Simulation summary

hybrid DFT (HSE06) run on WPt6Ni (space group P4/mmm, no. 123), Al_Pt (next to 8 Pt and 4 W), on 1 of 24 sublattice sites finished: D(E) averaged from about 0.4 eV below to about 0.4 eV above EF = 0.407 states/eV per atom, spin polarization ratio near the Fermi energy = -18.21 %, total spin moment ms of the cell = 4.367 μ_B, maximum site-projected spin moment = 1.022 μ_B
hybrid DFT (HSE06) run on Sc2ZrGaN (space group P4/mmm, no. 123), neutral Sc_i, 40 atoms per supercell, pure elements as reference (remark: doubtful: it includes the strain energy of another functional's geometry) finished: E_form = 5.02 eV
hybrid DFT (HSE06) run on MgSc5Ni4 (space group P4/mmm, no. 123), (101) face, slab thickness = 12.4 Å finished: D(E) averaged from about 0.2 eV below to about 0.2 eV above EF = 0.575 states/eV per atom
OFR2 run on LaIrAuAl5 (space group Imm2, no. 44), neutral V_Au, 32 atoms per supercell, pure elements as reference (remark: doubtful: it includes the strain energy of another functional's geometry) finished: E_form = 2.08 eV
hybrid DFT (HSE06) run on GeSi7C7Sn (space group R3m) finished: D(E) averaged from about 0.4 eV below to about 0.4 eV above EF = 0.078 states/eV per atom
optB88-vdW run on Sc6PtSe2 (space group P-62m, no. 189), (10-10) face, slab thickness = 6.5 Å (remark: doubtful: it includes the strain energy of another functional's geometry) finished: γ_surf = 0.89 J/m2
DFT-PBEsol run on Hf6ZnSn2, thin (10-10)-oriented layer, thickness t ≈ 13 Å (ordered-cell indices), Sb substitution at the outermost Sn sites finished: electron work function = 3.96 eV
DFT-PBEsol run on Mo2CuAl9 (space group P312, no. 149), neutral C_i, 36 atoms per supercell finished: D(E) averaged from about 0.4 eV below to about 0.4 eV above EF = 0.356 states/eV per atom
DFT (LDA) run on Pd4Te (space group P-42_1c, no. 114), (101) face, slab thickness = 7.9 Å finished: electron work function = 4.81 eV
DFT (r2SCAN) run on TmFe4Cu3O12 (space group Im-3), Ni substituting for Cu, 1 in 6 finished: D(E) averaged from about 0.4 eV below to about 0.4 eV above EF = 0.444 states/eV per atom, spin polarization ratio near the Fermi energy = -34.25 %, total spin moment ms of the cell = 28.86 μ_B, maximum site-projected spin moment = 3.131 μ_B
r2SCAN+SOC run on CsRb2MgBr5 (space group Immm), (100) surface, 10.5 Å film finished: γ_surf = 0.18 J/m2
HLE16 run on HfZrTiS6 (space group Cm, no. 8), two-dimensional (2D) nanosheet, thickness 1 layer finished: electron affinity = 7.12 eV
DFT (r2SCAN) run on PdSi2P3 (space group Imm2, no. 44), As_P (next to 2 Pd and 2 Si), on 1 of 15 sublattice sites finished: D(E) averaged from about 0.4 eV below to about 0.4 eV above EF = 0.136 states/eV per atom
SCAN run on SrLaAsS (space group R3m, no. 160), (11-20) face, slab thickness = 6.5 Å finished: valence band maximum below the vacuum level = 3.54 eV
DFT (r2SCAN) run on K8Na3Tl13 (space group R-3m, no. 166), Sr_K (12-fold site), on 1 of 8 sublattice sites finished: energy of substitution = -0.39 eV
DFT (LDA) run on Cr3Si4 (space group I4/mmm, no. 139), (110) face, slab thickness = 4.3 Å (remark: doubtful) finished: electron work function = 4.51 eV